Computed values

According to r2SCAN with spin–orbit coupling, monoclinic C16H16O2 [P2_1/c] has a valence-band spin splitting of 0.00 meV, a linear-in-k valence-band spin-splitting parameter of 0.00 eV Å, a spin splitting Δ_CB of 0.00 meV and a spin-splitting coefficient α for conduction electrons of 0.00 eV Å. At the r2SCAN+rVV10 level, triclinic Br5CsPu [P-1] shows an electron band mass of 22.00 mₑ. According to r2SCAN+rVV10, Cs2BiBr5 [Pnma] has an average Bader volume of Cs of 37.6 Å^3, an average Bader volume of Bi of 22.4 Å^3 and an average Bader volume of Br of 39.6 Å^3. According to DFT (r2SCAN), Ge7Si25 [P1] has a C44 of 60.4 GPa, a C55 of 69.8 GPa, a C66 of 60.4 GPa, a C14 of 0.0 GPa, a C15 of 0.1 GPa and a C16 of -13.4 GPa. According to r2SCAN+rVV10, cubic Ba3InO [Pm-3m] has a Ba 5p electron count per atom (filled states) of 5.9, a Ba 5p-band center vs. E_F (occupied states) of -13.96 eV, an In 5s electron count per atom (filled states) of 1.6, an In 5s-band center vs. E_F (occupied states) of -4.73 eV, an In 5p electron count per atom (filled states) of 3.3 and an In 5p-band center vs. E_F (occupied states) of -0.60 eV. According to DFT (r2SCAN), tetragonal GeLuTi [P4/nmm] has a shear modulus of 64.0 GPa, an E-modulus of 158 GPa, a ν of 0.24, a density of 8.22 g cm⁻³, a modulus of hydrostatic compression of 99.5 GPa and an elastic anisotropy index Aᵁ of 0.72. According to DFT (r2SCAN), SrCaCuAs2 [Cmc21] has an interband contribution to ε_2 at 0.5 eV of 21, an interband contribution to ε_2 at 0.75 eV of 18, an interband contribution to ε_2 at 1 eV of 7.7, an interband contribution to ε_2 at 1.25 eV of 3.1, an interband contribution to ε_2 at 1.5 eV of 2.4 and an interband contribution to ε_2 at 2 eV of 2.3. At the r2SCAN+rVV10 level, tetragonal BaF2INa [P4mm] shows a Na-site V_zz of 1.07 ×10²¹ V/m², an asymmetry parameter of the electric field gradient at Na of 0.00, a magnitude of the Na quadrupole coupling constant of 2.70 MHz, a frequency of the uppermost Na NQR line of 1.35 MHz, a Ba-site V_zz of 6.94 ×10²¹ V/m² and an asymmetry parameter of the electric field gradient at Ba of 0.00.